Relaxed structures from a DFT study of these cases:
- C on O's site with added H near the interface of amorphous HfO2 on amorphous InGaZn4O7
- C on O's site near the interface of amorphous HfO2 on amorphous InGaZn4O7

They can include metastable forms and reference structures, such as a clean host or a free molecule. Learned potentials proposed many of the starting structures, and made any amorphous part.

A periodic cell (CGa11Hf40In11O156Zn44, charge +4), relaxed in r2SCAN:
263
Lattice="11 0 0 0 11 0 0 0 26.5684" pbc="T T T"
O 4.479 8.687 0.049
O 3.009 6.535 0.627
O 0.01 7.2 0.659
In 1.544 2.678 0.789
O 6.839 9.001 0.894
O 9.767 9.568 0.979
O 1.965 10.092 1.035
Zn 0.119 10.942 1.038
Zn 7.377 7.138 1.146
O 6.207 5.586 1.307
Zn 2.936 8.449 1.364
O 5.323 0.044 1.494
Zn 5.904 1.904 1.491
O 1.359 4.586 1.473
In 7.999 10.575 1.609
Zn 4.426 5.971 1.947
Zn 3.422 0.165 1.981
O 10.875 1.69 1.988
O 7.804 1.536 2.214
Zn 10.161 7.976 2.283
O 2.65 1.911 2.396
Zn 5.6 9.2 2.479
O 5.335 3.354 2.597
O 8.873 4.189 2.695
Zn 6.904 4.416 2.735
Ga 9.295 2.431 2.754
O 8.402 7.309 2.838
O 4.283 7.858 2.759
Zn 1.449 5.219 3.267
O 3.43 5.497 3.627
O 7.06 10.014 3.597
Zn 0.986 1.863 3.658
O 0.071 6.492 3.718
In 3.696 3.254 3.77
O 3.951 10.573 3.856
O 10.296 9.165 3.976
In 8.988 5.742 4.167
Zn 5.723 0.242 4.377
O 1.684 3.535 4.436
O 9.908 1.876 4.484
Ga 3.713 7.176 4.451
O 2.196 8.338 4.535
Zn 8.181 8.723 4.518
O 7.029 4.894 4.667
Zn 10.118 10.955 4.684
Ga 0.42 7.918 4.836
O 1.266 0.331 5.018
O 4.975 2.06 5.033
Ga 2.724 10.058 5.073
Zn 6.31 3.368 5.51
O 8.197 7.21 5.731
O 5.018 7.406 5.699
Zn 0.912 4.621 5.945
O 9.933 4.923 5.897
Zn 9.461 3.03 6.084
Zn 6.456 6.137 6.143
O 8.849 10.396 6.064
O 5.948 10.853 6.383
O 2.161 5.96 6.489
Ga 1.141 1.333 6.594
O 0.019 7.89 6.618
Zn 4.611 1.319 6.777
O 7.684 2.411 6.753
Zn 5.313 8.993 6.762
O 3.306 9.589 6.782
Ga 7.638 0.501 6.892
O 0.341 2.921 6.938
O 5.289 4.475 6.943
Zn 10.095 9.512 7.304
O 2.792 1.166 7.396
In 9.372 6.513 7.358
Zn 3.618 5.213 7.477
O 0.166 0.156 7.668
Zn 1.783 7.447 7.714
O 7.53 5.51 8.083
Ga 2.573 10.413 8.328
O 6.281 8.306 8.399
In 6.513 3.624 8.497
O 5.136 2 8.576
O 7.685 0.234 8.701
Zn 0.566 3.826 8.717
O 10.619 5.519 8.746
O 9.359 8.365 8.756
O 3.463 6.793 8.903
O 1.502 8.988 8.897
O 2.521 4.037 9.004
Zn 3.251 2.266 9.252
Ga 0.138 0.861 9.375
Zn 4.54 8.302 9.424
Zn 5.749 0.429 9.467
O 4.134 10.211 9.501
In 6.62 6.419 9.728
O 1.949 0.73 9.779
O 10.558 2.517 9.792
In 7.691 9.297 9.762
O 5.299 4.783 10.199
In 10.875 8.91 10.282
Zn 8.296 1.304 10.411
O 10.023 10.845 10.394
O 7.294 3.008 10.5
In 3.247 5.416 10.478
Ga 10.201 5.838 10.477
O 8.355 6.042 10.945
O 5.889 8.015 10.936
O 0.432 7.072 11.044
O 6.878 10.926 10.991
O 3.966 1.868 11.281
In 3.15 10.825 11.311
Zn 5.513 3.202 11.515
O 8.845 8.848 11.549
Zn 10.747 2.517 11.744
Zn 8.386 4.15 11.678
O 10.387 4.454 11.715
O 1.482 9.713 11.91
O 3.641 6.809 12.146
Zn 1.965 7.85 12.087
O 2.238 4.55 12.165
Zn 2.563 2.659 12.342
Zn 9.323 10.578 12.329
O 9.108 1.554 12.385
Zn 8.305 7.31 12.56
Ga 5.04 7.915 12.638
O 4.463 9.829 12.723
Zn 6.186 10.707 12.681
O 0.962 1.682 13.01
Zn 0.445 5.368 13.102
O 5.095 3.991 13.339
O 6.536 7.074 13.465
O 5.901 1.441 13.618
O 8.232 4.067 13.633
Zn 3.483 5.17 13.584
O 1.32 7.044 13.688
Zn 0.967 10.729 13.704
Zn 6.552 5.048 13.946
O 9.533 6.563 13.876
O 10.152 9.922 13.977
Ga 8.55 2.271 14.054
O 2.913 2.756 14.334
Zn 10.659 8.053 14.344
O 7.273 10.821 14.404
C 6.998 1.199 14.53
O 4.472 8.061 14.64
O 10.892 4.163 14.686
Zn 3.971 10.024 14.729
O 2.067 9.553 14.845
Hf 4.719 2.364 14.995
Hf 1.066 2.56 15.074
Hf 9.32 5.248 15.425
O 3.066 5.632 15.448
Hf 2.397 7.558 15.365
O 9.556 1.508 15.494
Hf 6.347 7.626 15.571
O 8.141 8.522 15.595
O 1.093 0.725 15.654
O 7.246 5.778 15.668
Hf 8.98 10.287 15.689
O 6.59 1.513 15.837
O 4.299 0.504 15.952
O 0.545 7.258 16.051
O 5.026 3.852 16.21
O 8.322 3.724 16.335
O 10.537 9.562 16.646
O 1.878 3.284 16.823
O 5.756 9.105 16.85
O 5.316 6.53 17.062
O 2.773 8.693 17.128
Hf 1.471 10.37 17.072
Hf 3.348 4.709 17.274
O 9.678 5.941 17.294
Hf 5.761 0.067 17.395
Hf 8.92 2.107 17.432
O 7.986 0.071 17.543
Hf 6.647 4.656 17.453
Hf 10.579 7.732 17.731
O 10.558 0.827 18.097
O 2.266 0.756 18.219
Hf 4.389 7.934 18.182
O 10.284 3.407 18.301
O 7.343 2.927 18.43
O 2.974 6.315 18.454
Hf 1.039 2.26 18.597
O 4.899 4.271 18.594
O 8.92 8.453 18.699
O 7.583 5.821 18.832
O 0.575 9.316 18.819
O 4.64 9.918 18.796
O 5.472 1.322 19.059
O 2.321 3.909 19.274
Hf 9.511 5.116 19.301
O 0.284 6.646 19.303
Hf 9.442 10.424 19.362
O 5.549 7.447 19.805
Hf 7.621 7.665 20.116
O 8.927 1.24 20.158
Hf 4.171 3.475 20.259
Hf 1.798 5.683 20.279
Hf 4.439 0.026 20.422
Hf 7.144 2.127 20.364
O 0.649 1.958 20.55
O 8.6 3.77 20.545
O 7.848 9.692 20.6
Hf 1.191 8.98 20.705
O 2.445 10.504 20.704
O 10.934 4.654 20.831
O 2.681 7.573 20.842
O 9.022 6.49 20.928
O 10.547 10.209 21.039
O 3.495 1.769 21.085
O 5.943 3.57 21.138
O 6.144 0.648 21.412
O 3.582 5.033 21.375
Hf 9.997 2.723 21.551
Hf 4.767 7.381 21.717
O 4.817 9.466 21.725
Hf 1.764 0.949 22.003
O 0.016 7.87 22.144
O 6.875 7.983 22.093
O 1.426 5.802 22.451
Hf 10.203 5.905 22.509
Hf 6.695 10.033 22.488
O 7.931 2.48 22.555
O 5.867 5.936 22.671
O 1.749 3.012 22.804
O 10.883 1.122 22.944
O 1.426 9.699 22.899
Hf 6.65 4.132 22.994
Hf 10.167 9.887 23.074
O 10.331 3.88 23.213
Hf 2.884 4.484 23.345
O 8.396 10.894 23.3
O 3.692 7.445 23.411
O 8.367 5.522 23.492
Hf 1.631 7.633 23.508
O 4.702 3.524 23.602
O 8.984 8.363 23.835
O 2.545 0.846 23.89
Hf 7.213 7.173 24.111
O 5.818 0.697 24.226
O 6.189 8.979 24.386
Hf 0.505 2.482 24.506
Hf 7.841 1.435 24.556
O 0.025 6.774 24.604
O 2.486 5.796 24.835
Hf 4.216 1.908 24.872
O 7.261 3.529 24.923
Zn 9.19 4.143 24.966
O 10.89 9.825 24.977
O 9.591 2.084 25.128
O 5.721 6.162 25.244
O 2.473 3.118 25.314
O 2.207 8.438 25.284
Hf 1.997 10.453 25.326
Hf 4.02 7.184 25.468
O 0.047 4.15 25.754
Hf 9.914 8.174 25.774
O 3.836 0.155 25.904
O 8.257 7.074 25.939
Hf 5.713 10.211 26.019
O 0.929 1.073 26.089
O 7.49 0.29 26.191
Zn 6.021 4.446 26.261
O 5.155 2.701 26.413
Hf 1.124 5.763 26.417

A periodic cell (CGa11Hf40In11O156Zn44, charge +3, net moment 1 μB), relaxed in r2SCAN:
263
Lattice="11 0 0 0 11 0 0 0 26.5684" pbc="T T T"
O 4.404 8.576 0.184
O 10.972 7.103 0.539
O 2.987 6.432 0.643
O 9.732 9.478 0.828
In 1.455 2.492 0.862
O 6.77 8.946 0.95
Zn 0.175 10.761 1.046
Zn 7.354 7.09 1.113
O 6.187 5.537 1.298
O 1.887 9.939 1.418
Zn 5.896 1.788 1.469
O 1.295 4.456 1.493
Zn 2.868 8.326 1.477
O 5.175 10.969 1.543
In 8.004 10.486 1.579
O 10.846 1.541 2.007
Zn 4.435 5.968 1.989
Zn 3.319 0.028 2.17
Zn 10.172 7.901 2.176
O 7.796 1.428 2.253
O 2.608 1.824 2.483
O 5.356 3.259 2.563
Zn 5.548 9.099 2.552
O 8.888 4.106 2.664
Zn 6.914 4.346 2.686
Ga 9.288 2.342 2.758
O 8.426 7.244 2.779
O 4.235 7.766 2.886
Zn 1.445 5.153 3.245
O 3.427 5.396 3.621
O 7.044 9.954 3.59
Zn 0.963 1.808 3.721
In 3.703 3.195 3.739
O 0.091 6.49 3.654
O 10.243 9.154 3.905
O 3.965 10.543 4.024
In 9.032 5.687 4.113
Zn 5.76 0.217 4.382
O 1.689 3.494 4.449
Zn 8.201 8.668 4.449
O 9.928 1.85 4.499
O 7.076 4.863 4.61
Ga 3.589 7.025 4.604
O 2.161 8.328 4.557
Zn 10.111 10.916 4.716
Ga 0.378 7.934 4.778
O 5.004 2.044 5.023
O 1.238 0.274 5.101
Ga 2.699 10 5.174
Zn 6.335 3.353 5.455
O 8.254 7.178 5.675
O 5.013 7.362 5.72
Zn 1.024 4.653 5.925
O 10.027 4.935 5.864
Zn 9.53 3.042 6.083
Zn 6.505 6.134 6.06
O 8.867 10.369 6.107
O 2.333 6.073 6.276
O 5.957 10.834 6.394
O 0.058 7.925 6.592
Ga 1.14 1.32 6.652
O 7.736 2.394 6.727
Zn 5.332 8.973 6.713
Zn 4.616 1.302 6.753
Ga 7.653 0.476 6.92
O 0.409 2.958 6.935
O 5.35 4.507 6.879
O 3.214 9.454 6.903
In 9.457 6.537 7.313
O 2.808 1.111 7.428
Zn 3.688 5.281 7.441
Zn 10.134 9.527 7.381
Zn 1.921 7.625 7.593
O 0.094 0.23 7.731
O 7.648 5.479 7.973
O 6.32 8.333 8.326
In 6.602 3.608 8.378
O 5.18 2.034 8.495
Ga 2.573 10.419 8.464
O 7.662 0.242 8.739
Zn 0.601 3.884 8.707
O 10.711 5.611 8.747
O 3.469 6.869 8.84
O 9.367 8.393 8.821
O 2.569 4.126 8.863
O 1.421 9.032 8.954
Zn 3.25 2.329 9.177
Ga 0.145 0.905 9.446
Zn 4.588 8.356 9.369
Zn 5.707 0.494 9.49
In 6.712 6.423 9.552
O 4.135 10.243 9.585
O 1.947 0.733 9.844
O 10.623 2.593 9.792
In 7.659 9.341 9.8
O 5.33 4.869 10.076
Zn 8.273 1.342 10.437
O 7.367 3.09 10.386
In 3.271 5.465 10.412
In 10.844 8.992 10.395
Ga 10.237 5.934 10.464
O 9.992 10.946 10.486
O 6.028 7.958 10.799
O 8.377 6.124 10.89
O 3.936 2.086 11.05
O 6.791 0.067 11.064
O 0.395 7.164 11.218
Zn 5.54 3.255 11.278
In 3.186 10.965 11.477
Zn 8.382 4.236 11.638
O 8.777 8.954 11.599
Zn 10.761 2.616 11.735
O 10.372 4.531 11.686
O 2.22 4.607 12.041
O 3.643 6.815 12.125
O 1.467 9.83 12.051
Zn 2.02 7.98 12.21
O 9.065 1.716 12.415
Zn 2.667 2.742 12.379
Ga 5.133 7.857 12.414
Zn 9.179 10.703 12.414
Zn 8.271 7.351 12.538
O 4.474 9.546 12.528
Zn 5.857 10.935 12.682
O 0.988 1.839 13.007
Zn 0.264 5.575 13.1
O 5.417 3.64 13.201
O 4.209 0.853 13.399
O 6.439 7.118 13.508
O 8.222 4.27 13.618
Zn 3.004 5.394 13.616
O 9.629 6.641 13.74
Zn 0.894 10.819 13.786
Zn 6.425 5.078 13.927
O 1.466 7.114 13.857
O 10.024 9.952 14.04
Ga 8.541 2.501 14.06
O 7.272 10.993 14.091
O 2.881 3.148 14.377
Zn 10.726 8.121 14.363
Hf 4.705 2.408 14.705
Zn 3.964 10.332 14.722
C 7.182 1.207 14.753
O 10.89 4.506 14.779
Hf 0.867 2.706 14.989
O 4.451 8.383 14.999
O 2.103 9.704 15.009
O 9.82 2.106 15.39
Hf 9.175 5.464 15.43
O 3.172 5.793 15.483
O 8.38 7.998 15.524
O 1.038 0.834 15.594
Hf 2.522 7.749 15.6
Hf 8.587 9.921 15.597
O 7.013 5.812 15.673
Hf 6.243 7.729 15.685
O 4.738 0.771 16.05
O 7.496 0.986 16.094
O 5.057 3.802 16.137
O 0.549 7.833 16.197
O 8.21 3.864 16.349
O 6.654 9.554 16.522
O 1.743 3.318 16.761
O 10.086 9.837 16.793
Hf 1.246 10.412 16.996
Hf 3.312 4.565 17.116
O 5.291 6.863 17.245
Hf 8.937 2.182 17.343
O 9.729 5.992 17.326
O 2.744 8.821 17.392
Hf 5.942 0.202 17.542
Hf 6.567 4.76 17.463
Hf 10.385 7.833 17.809
O 2.196 0.747 18.067
O 10.503 0.957 18.096
O 2.816 6.179 18.236
O 10.266 3.444 18.311
O 7.837 0.595 18.533
Hf 1.051 2.295 18.502
O 4.863 4.334 18.525
O 7.601 3.267 18.625
Hf 4.098 7.824 18.558
O 8.728 8.65 18.72
O 4.919 9.868 18.686
O 7.52 5.96 18.811
O 0.351 9.507 18.799
O 5.302 1.547 19.136
O 2.386 3.804 19.17
Hf 9.161 4.856 19.341
O 0.508 7.08 19.401
Hf 9.532 10.57 19.454
O 5.647 7.543 19.891
Hf 4.247 3.251 20.117
Hf 1.826 5.608 20.117
Hf 7.696 7.758 20.233
Hf 7.289 2.023 20.446
O 2.98 7.573 20.432
O 2.534 10.305 20.447
Hf 4.468 10.95 20.368
O 0.868 1.99 20.502
Hf 1.186 8.801 20.501
O 9.163 1.24 20.637
O 10.951 4.697 20.636
O 8.599 3.725 20.898
O 9.026 6.436 20.852
O 3.511 1.597 21.149
O 5.936 3.464 21.102
O 8.624 9.489 21.057
O 0.014 10.411 21.089
O 6.329 0.354 21.206
O 3.572 4.962 21.164
Hf 10.29 2.724 21.544
Hf 4.799 7.465 21.744
Hf 1.737 0.651 21.848
O 4.676 9.535 21.867
O 10.987 7.997 22.088
O 1.437 5.98 22.243
O 6.789 8.143 22.163
Hf 10.203 5.902 22.464
O 5.853 5.94 22.596
O 7.573 2.298 22.697
Hf 9.877 9.822 22.785
Hf 6.428 10.149 22.846
O 10.949 1.213 22.88
O 1.819 9.661 22.922
O 1.81 3.288 22.956
Hf 6.632 4.08 22.984
Hf 3.027 4.728 23.149
O 10.363 3.944 23.178
O 3.564 7.218 23.328
O 8.32 5.488 23.425
Hf 1.532 7.685 23.53
O 8.268 10.825 23.49
O 4.684 3.533 23.647
O 8.886 8.23 23.749
O 2.412 0.989 23.784
Hf 7.149 7.104 24.077
O 5.699 0.549 24.189
Hf 0.614 2.46 24.485
O 10.95 6.671 24.471
O 5.954 8.83 24.522
O 10.887 9.597 24.634
Hf 7.791 1.48 24.656
O 2.442 5.7 24.846
Hf 4.094 1.923 24.878
Zn 9.22 4.118 24.914
O 9.6 2.041 25.009
O 7.294 3.578 24.963
Hf 1.908 10.421 25.01
O 5.631 6.073 25.206
O 2.219 8.41 25.293
Hf 3.959 7.144 25.483
O 2.451 2.905 25.62
Hf 9.876 8.097 25.641
O 3.696 0.048 25.787
O 0.028 4.057 25.75
O 8.192 7.043 25.897
O 0.847 0.859 26.021
Hf 5.548 10.145 26.14
O 7.312 0.292 26.258
O 5.241 2.568 26.342
Zn 5.986 4.397 26.255
Hf 1.121 5.621 26.436

A periodic cell (CGa11Hf40In11O156Zn44, charge +2), relaxed in r2SCAN:
263
Lattice="11 0 0 0 11 0 0 0 26.5684" pbc="T T T"
O 4.404 8.562 0.166
O 10.969 7.095 0.54
O 2.982 6.423 0.636
In 1.445 2.494 0.85
O 9.727 9.47 0.833
O 6.766 8.935 0.952
Zn 0.164 10.76 1.042
Zn 7.352 7.081 1.12
O 6.184 5.529 1.302
O 1.885 9.939 1.387
Zn 5.899 1.769 1.46
O 1.293 4.457 1.487
Zn 2.868 8.325 1.463
O 5.17 10.954 1.537
In 7.998 10.472 1.594
O 10.838 1.541 2.006
Zn 4.434 5.975 1.987
Zn 3.313 0.029 2.153
Zn 10.165 7.893 2.178
O 7.794 1.416 2.271
O 2.602 1.825 2.47
O 5.352 3.247 2.542
Zn 5.539 9.096 2.554
O 8.88 4.102 2.678
Zn 6.904 4.338 2.697
Ga 9.282 2.339 2.77
O 8.421 7.243 2.785
O 4.219 7.768 2.882
Zn 1.443 5.157 3.237
O 3.427 5.395 3.611
O 7.034 9.948 3.595
Zn 0.962 1.813 3.714
In 3.704 3.196 3.727
O 0.088 6.493 3.651
O 10.236 9.161 3.906
O 3.957 10.563 4.015
In 9.019 5.695 4.126
Zn 5.756 0.229 4.376
O 1.689 3.498 4.441
O 9.931 1.858 4.509
O 2.152 8.343 4.542
Zn 8.203 8.692 4.488
O 7.061 4.874 4.613
Ga 3.568 7.02 4.615
Zn 10.118 10.922 4.734
Ga 0.373 7.94 4.775
O 5.007 2.063 5.017
O 1.233 0.286 5.099
Ga 2.695 10.011 5.166
Zn 6.342 3.364 5.485
O 8.244 7.182 5.689
O 5.01 7.38 5.704
Zn 1.025 4.67 5.913
O 10.024 4.955 5.872
Zn 9.531 3.059 6.097
Zn 6.494 6.15 6.073
O 8.863 10.358 6.107
O 2.347 6.09 6.237
O 5.962 10.851 6.381
Ga 1.136 1.349 6.645
O 0.059 7.931 6.587
Zn 4.619 1.314 6.747
O 7.739 2.408 6.727
Zn 5.345 8.986 6.705
Ga 7.66 0.488 6.92
O 0.419 2.994 6.933
O 5.351 4.533 6.884
O 3.212 9.463 6.889
In 9.447 6.56 7.338
O 2.807 1.122 7.404
Zn 3.688 5.313 7.447
Zn 10.162 9.547 7.404
Zn 1.92 7.657 7.579
O 0.049 0.295 7.712
O 7.649 5.491 8.015
O 6.333 8.344 8.305
In 6.573 3.644 8.419
Ga 2.574 10.44 8.448
O 5.174 2.052 8.483
O 7.661 0.269 8.735
Zn 0.589 3.921 8.714
O 10.681 5.631 8.783
O 3.436 6.891 8.81
O 9.365 8.4 8.814
O 2.564 4.147 8.856
O 1.371 9.086 8.904
Zn 3.249 2.351 9.181
Zn 4.6 8.354 9.331
Ga 0.139 0.933 9.445
Zn 5.706 0.514 9.486
In 6.755 6.439 9.618
O 4.133 10.249 9.554
O 1.952 0.766 9.819
O 10.643 2.627 9.808
In 7.668 9.36 9.806
O 5.317 4.899 10.058
O 7.346 3.124 10.438
In 3.238 5.486 10.412
In 10.844 9.009 10.414
Zn 8.255 1.367 10.464
Ga 10.215 5.97 10.51
O 9.979 10.957 10.453
O 6.025 8.008 10.773
O 6.786 0.06 11.046
O 3.971 2.086 11.038
O 8.379 6.165 10.984
O 0.42 7.175 11.211
Zn 5.518 3.334 11.332
In 3.199 10.968 11.448
O 8.809 8.946 11.594
Zn 8.408 4.274 11.67
O 10.411 4.581 11.739
Zn 10.797 2.666 11.752
O 3.589 6.855 12.028
O 1.471 9.847 11.991
O 2.278 4.583 12.089
Zn 2.027 8.006 12.207
O 9.113 1.736 12.382
Zn 2.709 2.68 12.405
Ga 5.088 7.842 12.357
Zn 9.173 10.709 12.4
O 4.454 9.548 12.502
Zn 5.856 10.906 12.681
Zn 8.255 7.486 12.778
O 1.014 1.804 12.991
Zn 0.489 5.607 13.079
O 5.227 3.829 13.231
O 4.207 0.874 13.398
O 6.26 6.957 13.45
O 8.25 4.259 13.637
Zn 3.406 5.027 13.642
Zn 0.911 10.827 13.732
O 1.394 7.24 13.865
O 7.215 0.137 14.022
Ga 8.534 2.448 14.039
Zn 6.474 5.062 14.012
O 9.619 6.66 13.967
O 10.083 10.058 14.02
O 2.913 3.084 14.403
Zn 10.697 8.202 14.439
O 7.901 8.527 14.588
C 7.027 1.426 14.699
O 0.091 4.5 14.689
Zn 3.947 10.357 14.7
Hf 4.815 2.306 14.804
Hf 0.938 2.666 14.979
O 4.444 8.419 14.966
O 2.115 9.732 14.977
O 9.823 2.286 15.43
Hf 9.315 5.218 15.371
O 3.178 5.774 15.433
Hf 2.542 7.727 15.518
Hf 8.476 10.14 15.458
O 0.941 0.8 15.613
Hf 6.248 7.797 15.551
O 7.189 5.98 15.686
O 4.693 0.722 16.117
O 7.438 1.07 16.116
O 5.094 3.855 16.1
O 0.642 7.95 16.274
O 8.087 3.875 16.4
O 6.769 9.504 16.626
O 9.922 9.665 16.719
O 1.772 3.28 16.774
Hf 1.206 10.314 16.927
Hf 3.325 4.559 17.088
O 9.758 6.016 17.198
O 5.311 6.832 17.205
O 2.821 8.798 17.341
Hf 8.865 2.199 17.361
Hf 6.569 4.883 17.434
Hf 5.969 0.162 17.568
Hf 10.38 7.806 17.811
O 2.13 0.66 18.038
O 10.423 0.923 18.073
O 2.814 6.142 18.233
O 10.26 3.445 18.303
Hf 1.032 2.23 18.465
O 4.872 4.326 18.501
Hf 4.119 7.788 18.514
O 7.808 0.603 18.582
O 7.613 3.304 18.696
O 4.939 9.833 18.718
O 7.577 5.995 18.817
O 8.766 8.634 18.804
O 0.34 9.502 18.767
O 5.288 1.526 19.136
O 2.377 3.755 19.175
Hf 9.142 4.808 19.377
O 0.505 7.051 19.402
Hf 9.521 10.564 19.456
O 5.654 7.497 19.887
Hf 4.25 3.225 20.082
Hf 1.832 5.573 20.103
Hf 7.695 7.732 20.257
O 2.974 7.553 20.418
Hf 4.468 10.923 20.377
O 0.859 1.941 20.475
Hf 7.288 2.017 20.466
Hf 1.18 8.779 20.467
O 2.53 10.281 20.456
O 10.952 4.666 20.645
O 9.165 1.239 20.655
O 9.025 6.412 20.886
O 8.601 3.721 20.965
O 3.505 1.579 21.145
O 5.924 3.451 21.105
O 8.553 9.515 21.118
O 10.995 10.376 21.074
O 6.316 0.354 21.22
O 3.572 4.944 21.155
Hf 10.314 2.704 21.547
Hf 4.789 7.434 21.728
Hf 1.74 0.631 21.842
O 4.697 9.504 21.865
O 10.992 7.98 22.08
O 1.437 5.955 22.244
O 6.78 8.094 22.175
Hf 10.208 5.875 22.472
O 5.838 5.91 22.605
O 7.546 2.267 22.714
Hf 9.88 9.805 22.785
Hf 6.484 10.111 22.818
O 10.952 1.187 22.878
O 1.802 3.256 22.93
O 1.809 9.653 22.934
Hf 6.63 4.06 22.985
Hf 3.022 4.696 23.135
O 10.373 3.919 23.192
O 3.564 7.21 23.326
O 8.323 5.463 23.442
Hf 1.535 7.671 23.516
O 8.289 10.812 23.531
O 4.68 3.507 23.645
O 8.889 8.207 23.748
O 2.409 0.97 23.786
Hf 7.146 7.077 24.084
O 5.713 0.51 24.19
Hf 0.613 2.44 24.48
O 10.957 6.656 24.476
O 5.982 8.816 24.522
O 10.879 9.588 24.645
Hf 7.78 1.464 24.668
O 2.449 5.67 24.838
Hf 4.099 1.892 24.865
Zn 9.219 4.096 24.919
O 9.598 2.029 25.011
O 7.29 3.565 24.974
Hf 1.904 10.402 25.017
O 5.629 6.057 25.214
O 2.207 8.386 25.291
Hf 3.954 7.124 25.474
O 2.454 2.884 25.607
Hf 9.875 8.085 25.641
O 3.698 0.026 25.782
O 0.035 4.037 25.758
O 8.193 7.03 25.905
O 0.843 0.85 26.02
Hf 5.556 10.128 26.123
O 7.307 0.291 26.282
O 5.239 2.545 26.333
Zn 5.98 4.378 26.264
Hf 1.121 5.617 26.424
